Calculated properties

## HfAu5 [C2/m], (100) facet, film thickness 4.4 Å
DFT-r2SCAN results
average nearest-neighbor distance ⟨d_NN⟩: 2.862 Å
film thickness t from the outermost nuclear positions: 2.891 Å
minimum atomic pair distance r_min: 2.844 Å

## ZnSi2O5 [Cmcm], (001) surface, 4.9 Å film
DFT-r2SCAN results
average nearest-neighbor distance ⟨d_NN⟩: 1.665 Å
film thickness t from the outermost nuclear positions: 4.062 Å
minimum atomic pair distance r_min: 1.565 Å

## SrRuGe3 [P63/mmc], (11-20) facet, film thickness 6.1 Å
DFT-r2SCAN results
average nearest-neighbor distance ⟨d_NN⟩: 2.559 Å
film thickness t from the outermost nuclear positions: 6.664 Å
minimum atomic pair distance r_min: 2.360 Å

## ZrCuGa [Pnma], (010) facet, film thickness 8.3 Å
DFT-r2SCAN results
average nearest-neighbor distance ⟨d_NN⟩: 2.546 Å
film thickness t from the outermost nuclear positions: 6.500 Å
minimum atomic pair distance r_min: 2.392 Å

## NbRuNiAl [F-43m], (110) facet, film thickness 10.7 Å
DFT-r2SCAN results
average nearest-neighbor distance ⟨d_NN⟩: 2.552 Å
film thickness t from the outermost nuclear positions: 8.676 Å
minimum atomic pair distance r_min: 2.454 Å

## TaSnPtS6 [Cm], sheet, 2 layers
r2SCAN+rVV10 results
average nearest-neighbor distance ⟨d_NN⟩: 2.429 Å
z_max − z_min of the atomic positions: 8.608 Å
average layer spacing d_avg: 5.731 Å

## Pt2Ag3 [I4/mmm], (101) surface, 8.3 Å film
DFT-r2SCAN results
average nearest-neighbor distance ⟨d_NN⟩: 2.718 Å
film thickness t from the outermost nuclear positions: 7.235 Å
minimum atomic pair distance r_min: 2.571 Å

## Li6S2Se [I4/mmm], (101) facet, film thickness 4.0 Å
DFT-PBEsol results
average nearest-neighbor distance ⟨d_NN⟩: 2.399 Å
film thickness t from the outermost nuclear positions: 3.119 Å
minimum atomic pair distance r_min: 2.362 Å

## Rh8Co [I4/mmm], (001) surface, 7.5 Å film
DFT-PBEsol results
remark: not the ground state
average nearest-neighbor distance ⟨d_NN⟩: 2.565 Å
film thickness t from the outermost nuclear positions: 5.558 Å
minimum atomic pair distance r_min: 2.521 Å

## Mg2LaZn2Sn2, (11-20) film, about 9 Å thick (on the ordered crystal's own axes), with Cd for the outermost Mg
DFT-PBEsol results
average nearest-neighbor distance ⟨d_NN⟩: 2.860 Å
z_max − z_min of the atomic positions: 7.851 Å
substituent–host nearest-neighbor distance in the film: 2.786 Å

## AuAg4In, (100)-oriented slab, approximately 13 Å thick, indexed in the ordered unit cell, with Ni on the outermost Ag sites
DFT-PBEsol results
average nearest-neighbor distance ⟨d_NN⟩: 2.649 Å
z_max − z_min of the atomic positions: 10.17 Å
substituent–host nearest-neighbor distance in the film: 2.532 Å

## HgTl [Pm-3m], (110) facet, film thickness 8.0 Å
DFT-r2SCAN results
average nearest-neighbor distance ⟨d_NN⟩: 3.291 Å
film thickness t from the outermost nuclear positions: 5.533 Å
minimum atomic pair distance r_min: 3.264 Å

## PbO2 [Pnnm], (001) facet, film thickness 8.5 Å
DFT-PBEsol results
average nearest-neighbor distance ⟨d_NN⟩: 2.107 Å
film thickness t from the outermost nuclear positions: 7.085 Å
minimum atomic pair distance r_min: 2.047 Å

## Ni3GeSi, (11-20)-oriented slab, approximately 8 Å thick, indexed in the ordered unit cell, with V on the outermost Ge sites
DFT-PBEsol results
average nearest-neighbor distance ⟨d_NN⟩: 2.296 Å
z_max − z_min of the atomic positions: 6.082 Å
substituent–host nearest-neighbor distance in the film: 2.380 Å

## La2WMoC3 [Cm], (010) facet, film thickness 6.8 Å
DFT-r2SCAN results
average nearest-neighbor distance ⟨d_NN⟩: 2.153 Å
film thickness t from the outermost nuclear positions: 5.319 Å
minimum atomic pair distance r_min: 1.973 Å

## TlO3Cl [R3m], (11-20) facet, film thickness 8.9 Å
DFT-r2SCAN results
average nearest-neighbor distance ⟨d_NN⟩: 1.777 Å
film thickness t from the outermost nuclear positions: 8.120 Å
minimum atomic pair distance r_min: 1.486 Å

## Cu3Ge [P63/mmc], (10-10) facet, film thickness 13.6 Å
DFT-r2SCAN results
average nearest-neighbor distance ⟨d_NN⟩: 2.534 Å
film thickness t from the outermost nuclear positions: 12.16 Å
minimum atomic pair distance r_min: 2.486 Å

## Pd3AuZn [C2/c], (001) surface, 4.5 Å film
DFT-r2SCAN results
average nearest-neighbor distance ⟨d_NN⟩: 2.671 Å
film thickness t from the outermost nuclear positions: 2.544 Å
minimum atomic pair distance r_min: 2.627 Å

## TiVCoAl [F-43m], (110) facet, film thickness 8.4 Å
DFT-r2SCAN results
remark: doubtful
average nearest-neighbor distance ⟨d_NN⟩: 2.497 Å
film thickness t from the outermost nuclear positions: 6.634 Å
minimum atomic pair distance r_min: 2.413 Å

## Mn2Fe [C2/m], (100) surface, 13.0 Å film
DFT-PBEsol results
remark: doubtful
average nearest-neighbor distance ⟨d_NN⟩: 2.375 Å
film thickness t from the outermost nuclear positions: 11.86 Å
minimum atomic pair distance r_min: 2.355 Å

## La3FeGa3Ge2 [P-62m], (10-10) surface, 18.5 Å film
DFT-r2SCAN results
average nearest-neighbor distance ⟨d_NN⟩: 2.640 Å
film thickness t from the outermost nuclear positions: 17.21 Å
minimum atomic pair distance r_min: 2.280 Å

## Ta2VSi2 [P4/mbm], (100) facet, film thickness 12.9 Å
DFT-r2SCAN results
average nearest-neighbor distance ⟨d_NN⟩: 2.484 Å
film thickness t from the outermost nuclear positions: 11.65 Å
minimum atomic pair distance r_min: 2.395 Å

## AuIn3 [Pmmn], (100) facet, film thickness 10.4 Å
DFT-r2SCAN results
average nearest-neighbor distance ⟨d_NN⟩: 2.825 Å
film thickness t from the outermost nuclear positions: 8.523 Å
minimum atomic pair distance r_min: 2.742 Å

## Mn3Co [P4/mmm], (110) surface, 3.9 Å film
DFT-PBEsol results
remark: doubtful
average nearest-neighbor distance ⟨d_NN⟩: 2.391 Å
film thickness t from the outermost nuclear positions: 2.103 Å
minimum atomic pair distance r_min: 2.373 Å

## La3CrAl3Ge2 [P-62m], (10-10) facet, film thickness 6.2 Å
DFT-r2SCAN results
average nearest-neighbor distance ⟨d_NN⟩: 2.818 Å
film thickness t from the outermost nuclear positions: 5.213 Å
minimum atomic pair distance r_min: 2.687 Å

## MnAu3, (100)-oriented slab, thickness ~8 Å, Pd replacing the outermost Au atoms
DFT-PBEsol results
average nearest-neighbor distance ⟨d_NN⟩: 2.701 Å
z_max − z_min of the atomic positions: 5.714 Å
substituent–host nearest-neighbor distance in the film: 2.634 Å

## Ce2SeF4 [R-3m], (10-11) facet, film thickness 10.5 Å
DFT-PBEsol results
average nearest-neighbor distance ⟨d_NN⟩: 2.462 Å
film thickness t from the outermost nuclear positions: 9.922 Å
minimum atomic pair distance r_min: 2.307 Å

## VCo3 [R-3m], (0001) facet, film thickness 19.9 Å
DFT-r2SCAN results
remark: doubtful
average nearest-neighbor distance ⟨d_NN⟩: 2.432 Å
film thickness t from the outermost nuclear positions: 18.24 Å
minimum atomic pair distance r_min: 2.410 Å

## In5Ge, (010)-oriented slab, thickness ~8 Å, Ga replacing the outermost In atoms
DFT-PBEsol results
average nearest-neighbor distance ⟨d_NN⟩: 2.965 Å
z_max − z_min of the atomic positions: 4.903 Å
substituent–host nearest-neighbor distance in the film: 2.947 Å

## Cr4Al, (110)-oriented slab, ~9 Å slab cut parallel to {310} of the cubic parent structure, with Mo occupying the outermost Cr sites
DFT-PBEsol results
average nearest-neighbor distance ⟨d_NN⟩: 2.384 Å
z_max − z_min of the atomic positions: 8.329 Å
substituent–host nearest-neighbor distance in the film: 2.269 Å

## CaMgY2, (110)-oriented slab, approximately 8 Å thick, indexed in the ordered unit cell, with Sr on the outermost Ca sites
DFT-PBEsol results
average nearest-neighbor distance ⟨d_NN⟩: 3.265 Å
z_max − z_min of the atomic positions: 6.152 Å
substituent–host nearest-neighbor distance in the film: 3.787 Å

## ScFeAl2 [P4/mmm], (110) facet, film thickness 4.1 Å
DFT-r2SCAN results
average nearest-neighbor distance ⟨d_NN⟩: 2.651 Å
film thickness t from the outermost nuclear positions: 2.561 Å
minimum atomic pair distance r_min: 2.545 Å